DFT results

* beta-Si$_{3}$N$_{4}$, Pb-for-Si substitution, charge -1, spin 1/2, about Cs symmetry, nucleus: Si with 4 N at 1.66 to 1.77 Å, 3.08 Å from the atom with the most spin, mean of 2 alike: HSE06 (remark: this charge is never the stable one) spin density integrated over the atom's Voronoi cell 0.006 electrons, local s-channel spin population (PAW-sphere projection) -0.001 electrons, atomic p spin population ρ$_{p}$ (PAW sphere) 0.001 electrons, d-orbital spin population in the atom's PAW sphere 0.002 electrons
* Se_N at a two-Si-backed N dangling-bond site near the interface of Si$_{3}$N$_{4}$ with the polar faces of GaN, interface 2, GaN (000$\bar{1}$) (N face)/amorphous Si$_{3}$N$_{4}$, d = 2.5 Å into the Si$_{3}$N$_{4}$: HSE06 (remark: one site in one model; this method missed its lab check) (+2/+1) charge transition level above the VBM of GaN 1.44 eV, (+1/0) charge transition level above the VBM of GaN 1.64 eV